formula & space group & functional & remark & result \\
\hline
MgZnGe2O6 & R3 & MACE-MPA-0 (machine-learned potential) & - & elastic constant C44 48.67 GPa; Poisson's ratio (Hill average) 0.302; longitudinal speed of sound in a polycrystal 6.895 km/s; transverse speed of sound in a polycrystal 3.675 km/s; elastic Debye temperature 563.4 K \\
Ta$_{2}$RuCo & P4/mmm & PET-OMat-S (machine-learned potential) & not the ground state & elastic constant C44 64.98 GPa \\